Relaxed structures from a DFT study of these cases:
- the reaction Al* + F* + HBr(g) → AlBr* + HF(g) at a top Al atom (originally bonded to 3 F and 3 O) on fluorinated α-Al2O3(0001), with 10.2 F per nm²
- the reaction AlBr* + 2 F* → Al vacancy + AlF2Br(g) at a top Al atom (originally bonded to 3 F and 3 O) on fluorinated α-Al2O3(0001), with 10.2 F per nm²
- the reaction Al* + 3 F* → Al vacancy + AlF3(g) at a top Al atom (originally bonded to 3 F and 3 O) on fluorinated α-Al2O3(0001), with 10.2 F per nm²
- the reaction Al* + 3 F* + HBr(g) → Al vacancy + AlF2Br(g) + HF(g) at a top Al atom (originally bonded to 3 F and 3 O) on fluorinated α-Al2O3(0001), with 10.2 F per nm²
- gaseous AlF2Br
- the reaction Al* + F* + SiBr4(g) → AlBr* + SiFBr3(g) at a top Al atom (originally bonded to 3 F and 3 O) on fluorinated α-Al2O3(0001), with 10.2 F per nm²
- the reaction Al* + 3 F* + SiBr4(g) → Al vacancy + AlF2Br(g) + SiFBr3(g) at a top Al atom (originally bonded to 3 F and 3 O) on fluorinated α-Al2O3(0001), with 10.2 F per nm²
- a top Al atom (originally bonded to 3 F and 3 O) carrying 1 Br (the surface has 1 F fewer) on fluorinated α-Al2O3(0001), with 10.2 F per nm²

They can include metastable forms and reference structures, such as a clean host or a free molecule. Learned potentials proposed many of the starting structures, and made any amorphous part.

A slab (Al55F25O70), relaxed in r2SCAN+rVV10 with the first 42 atoms held:
150
Lattice="12.5758 0 0 -6.2879 10.891 0 0 0 30" pbc="T T F"
F 8.126 1.446 6.001
F 3.639 3.002 6.001
F -0.848 4.56 6
F 7.23 6.113 6.001
F 2.74 7.672 6
F -1.755 9.225 6
F 6.331 10.783 6
Al 0.031 0.167 7.603
Al 8.114 1.724 7.604
Al 3.624 3.28 7.603
Al -0.867 4.836 7.604
Al 7.217 6.391 7.604
Al 2.726 7.947 7.604
Al -1.766 9.503 7.603
F 8.436 0.029 8.319
F 3.944 1.584 8.319
F -0.547 3.14 8.318
F 7.538 4.697 8.318
F 3.046 6.253 8.318
F -1.445 7.808 8.318
F 6.639 9.364 8.318
O 11.106 0.622 8.385
O 1.325 1.072 8.357
O 6.614 2.178 8.385
O 9.409 2.628 8.357
O 2.123 3.734 8.385
O 4.918 4.184 8.357
O -2.368 5.29 8.385
O 0.427 5.74 8.357
O 5.716 6.846 8.385
O -4.065 7.295 8.357
O 1.225 8.402 8.385
O 4.02 8.852 8.357
O -3.267 9.957 8.384
O -0.472 10.407 8.357
Al 5.508 1.033 9.221
Al 1.017 2.589 9.221
Al 9.102 4.145 9.221
Al 4.61 5.701 9.221
Al 0.118 7.257 9.221
Al -4.372 8.813 9.221
Al 3.712 10.369 9.221
Al 2.656 0.465 9.543
Al 10.751 2.031 9.542
Al 6.258 3.577 9.549
Al 1.746 5.132 9.549
Al -2.714 6.693 9.538
Al 5.362 8.253 9.543
Al 0.863 9.811 9.539
O 4.291 0.124 10.477
O 6.808 0.54 10.487
O 9.614 0.898 10.454
O -0.207 1.666 10.453
O 2.325 2.067 10.474
O 5.108 2.483 10.504
O 7.873 3.23 10.454
O 10.411 3.643 10.487
O 0.623 4.007 10.469
O 3.4 4.762 10.487
O 5.91 5.21 10.517
O 8.735 5.565 10.455
O -1.091 6.337 10.461
O 1.454 6.744 10.49
O 4.21 7.118 10.48
O 6.962 7.861 10.485
O -3.07 8.304 10.477
O -0.267 8.684 10.47
O 2.489 9.454 10.454
O 5.013 9.853 10.482
O -4.772 10.221 10.457
Al 0.007 0.016 11.295
Al 8.114 1.58 11.272
Al 3.559 3.091 11.308
Al -0.884 4.679 11.348
Al 7.27 6.212 11.307
Al 2.693 7.83 11.292
Al -1.791 9.342 11.292
Al 4.479 5.704 11.717
Al 0.828 2.584 11.836
Al 9.028 4.135 11.838
Al -0.038 7.238 11.826
Al -4.513 8.81 11.823
Al 3.592 10.371 11.822
Al 5.373 1.044 11.851
O 8.343 0.121 12.611
O 11.162 0.506 12.614
O 1.1 0.935 12.601
O 9.177 2.481 12.614
O 2.15 3.605 12.606
O 7.509 4.826 12.626
O -2.295 5.186 12.645
O 0.213 5.617 12.624
O 8.254 7.172 12.628
O 1.292 8.259 12.604
O 3.78 8.685 12.632
O 6.544 9.457 12.631
O -3.207 9.859 12.603
O 3.881 1.72 12.723
O 6.653 2.071 12.657
O -0.649 3.239 12.669
O -1.536 7.919 12.65
O -0.691 10.273 12.666
O 4.719 4.121 12.817
O 3.059 6.263 12.809
O 5.632 6.661 12.809
Al 0.937 9.86 13.529
Al 2.645 0.505 13.59
Al 6.508 3.699 13.597
Al 5.419 8.372 13.63
Al 10.83 2.073 13.678
Al 1.702 5.215 13.696
Al -2.684 6.781 13.676
Al 8.022 1.513 13.842
Al 3.298 3.085 13.9
Al 2.579 7.823 13.933
Al -1.887 9.322 13.87
Al 6.173 10.844 13.883
Al -1.032 4.655 13.979
Al 7.181 6.263 13.993
Al 4.477 5.564 14.282
F 6.894 0.369 14.64
F 0.548 4.275 14.749
O -3.026 8.282 14.73
O 2.256 9.363 14.727
O 4.991 9.765 14.704
F -2.236 10.822 14.697
O -0.387 1.456 14.795
O 2.456 1.895 14.805
O 7.635 2.966 14.802
O 10.478 3.509 14.78
O 3.141 4.59 14.793
O 6.061 5.051 14.763
F 8.706 5.838 14.75
O -1.296 6.234 14.769
O 1.47 6.708 14.762
O 6.775 7.81 14.758
F -0.331 8.841 14.784
O 9.487 1.19 14.902
F 4.141 7.252 14.855
O -4.857 10.524 14.876
Al -4.54 8.818 15.499
Al 3.522 10.37 15.485
Al -0.032 7.132 15.55
Al 1.088 1.336 15.742
Al 9.153 2.919 15.732
F -0.05 7.43 17.149
F -4.517 8.89 17.133
F 3.545 10.368 17.12
F 9.092 3.084 17.348
F 1.073 1.51 17.357
